Computed values

PBEsol gives Sn3HgMg4S6Te2 (I4mm) (remark: doubtful: the cell and its end members may not have kept one structure) an energy of mixing from Hg2Mg2S3Te and Sn2Mg2S3Te in the P4mm structure of -6.982 meV/atom.